## iodine loss from adsorbed SiCl2I (SiCl2I* → SiCl2* + I*) on the Si/Ti-terminated C54-TiSi2(131) slab with bulk axes a < b < c
RPBE//rev-vdW-DF2 results
remark: not checked against measurements
reaction energy (each species adsorbed separately): -0.97 eV

## bare NiSi(010), in the setting Pnma, whose b is the shortest axis, reaction BuSH → C4H9S* + H* (by C-H scission; BuSH = butanethiol), 1.13 nm² cell, gas at 10 Pa
transition-state theory on r²SCAN+rVV10 results
remark: this method missed its lab check on sticking probabilities; assumes that the H is carried off; the slab has a lower form; with estimated vibrations
log10 of the net rate per site in s⁻¹, ignoring competing reactions (150 °C): 0.7
log10 of the net rate per site in s⁻¹, ignoring competing reactions (250 °C): 2.0
log10 of the net rate per site in s⁻¹, ignoring competing reactions (350 °C): 1.6
log10 of the net rate per site in s⁻¹, ignoring competing reactions (450 °C): 1.3

## wurtzite AlN with 4.17% Ca and 2.08% Ta on the cation sublattice, 0 GPa, one Al45Ca2TaN48 quasirandom supercell, spatially uniform +P to −P switching through P6_3/mmc
DFT-LDA results
remark: the same calculation in r2SCAN+rVV10 missed its lab check; real films switch at far lower fields
intrinsic coercive field from the path's steepest slope (forward): 24.2 MV/cm
intrinsic coercive field from the path's steepest slope (backward): 24.2 MV/cm

## beta-Si3N4, Si on the N site, charge 0, spin 1/2, on the N site with 3 Si at a mean 1.73 Å, about C3h symmetry, nucleus: Si with 3 Si at 2.12 Å, part of the defect and with the most spin
r²SCAN on HSE06 geometries results
remark: this charge is never the stable one; the isotropic part lacks core polarization
isotropic ²⁹Si hyperfine coupling a: -109 MHz
axial ²⁹Si hyperfine coupling b (A∥ = a + 2b): -81.2 MHz

## Si4O5N2 on (001)-oriented Si, Si dangling bond (backed by three Si, a model of the Pb1 centre) near the interface, 1.0 Å into the Si from interface 2, total charge -1, reaction: Si-H + H in a bond of the channel → bare Si + H2
HISS + transition-state theory with a kT/h prefactor results
remark: one path at one site in one model; the bonds that change differ from those named; the same calculation in HSE06 missed its lab check
log10 of the zero-point-corrected forward rate per second (at 125 °C): -6.8
log10 of the zero-point-corrected forward rate per second (at 400 °C): 1.5
log10 of the zero-point-corrected reverse rate per second (at 125 °C): 5.9
log10 of the zero-point-corrected reverse rate per second (at 400 °C): 9.0

## Ta2Se (space group P4/nmm), r2SCAN structure
HSE06 + Boltzmann transport with a constant mean free path results
remark: not checked against measurements; without dispersion, so weakly bound layers or chains may lie too far apart
transverse orbital magnetoresistance Δρ/ρ (averaged over three axes, with field times mean free path at 100 T nm): 2.3 %
transverse orbital magnetoresistance Δρ/ρ (averaged over three axes, with field times mean free path at 1000 T nm): 74 %
longitudinal orbital magnetoresistance Δρ/ρ (averaged over three axes, with field times mean free path at 100 T nm): 0.75 %
longitudinal orbital magnetoresistance Δρ/ρ (averaged over three axes, with field times mean free path at 1000 T nm): 20 %

## ordered Hf0.5Zr0.5O2 (space group Pc), N–N defect pair (N_O–N_O), polar orthorhombic phase, Hf and Zr in alternate (001) planes, charge +4, at a 4-fold site of O, C1 symmetry, local vibrational mode: the only one, mainly a stretch of N-N
r2SCAN meta-GGA results
remark: its lab check passed, but had no case like this
isotope shift of the harmonic wavenumber (¹⁵N in place of ¹⁴N at both of the defect's N): -74.4 cm-1

## CH3NC(ads) on Cu(111)
r²SCAN+rVV10//rev-vdW-DF2 results
remark: the same calculation in rev-vdW-DF2 missed its lab check
formation energy (against CH4(g), NH3(g) and H2(g)): 3.43 eV

## α-cristobalite SiO2(101) surface with 4.9 single silanols/nm², etch step (*O)3ZrF + HF(g) → (*O)2ZrF2···*OH (HF adding across the Zr-O back bond; Zr in place of the reacting Si atom), periodic slab with a lateral area of 1.63 nm²
r²SCAN+rVV10 results
remark: charges from the smooth valence density
Bader charge of the reacting Zr atom at the transition state: 2.70 e
Bader charge of the reacting O atom at the transition state: -1.48 e
Bader charge of the reacting F atom at the transition state: -0.77 e
Bader charge of the reacting H atom at the transition state: 0.72 e

## α-Al2O3 (0001), clean surface, ligand transfer O* + NbF5 → O-NbF4* + F*, which hands F to a top Al atom (originally bonded to 3 O), lateral cell area of 1.37 nm²
rev-vdW-DF2//r²SCAN+rVV10 results
remark: not checked against measurements; a higher saddle may lie on the way
activation barrier (from the adsorbed state): 0.08 eV
transition-state energy (relative to the separated reactants): -3.91 eV
reverse barrier: 0.17 eV
overall barrier (largest rise from any state to a later one): 0.08 eV

## near-interface oxygen vacancy in a-HfO2/a-In2O3, a-In2O3 side, 0.5 Å from interface 2, local coordination 1 Hf + 2 In, Fermi level at the valence band maximum of a-In2O3, O2 molecule reference
HISS results
remark: one site in one model; a nearby site is lower; a lower state of another sort isn't counted; not converged with the cell's size; a lower structure may be missing; not checked against measurements
formation energy (charge +2): -2.85 eV

## a vacancy of S beside a vacancy of S across the layer in free-standing monolayer GeS (puckered)
dielectric-dependent range-separated hybrid r²SCAN results
remark: an unsure charge correction; such values missed their lab check
transition level above valence band (-1/-2): 2.81 eV
transition level below conduction band (-1/-2): 0.65 eV
transition level relative to the vacuum level (-1/-2): -3.33 eV